## C8H10N8O4Zn2 (C2/c)
r2SCAN+rVV10 results
calculated energy gap: 4.45 eV